First-principles data

Compound & System & Method & Remark & Product-state length of the new N-Hf bond [Å] \\
\hline
amorphous HfO2 surface with an F coverage of 6.7 nm⁻² & ligand transfer F* + Si(CH3)3(NMe2) → NMe2* + SiF(CH3)3, which hands NMe2 to a top Hf atom (originally bonded to 5 F and 1 O), 1.19 nm² cell & r2SCAN+rVV10 & one patch of a glass that a learned potential made; the product has a lower form; the surface is metastable, as it has a lower form & 2.01 \\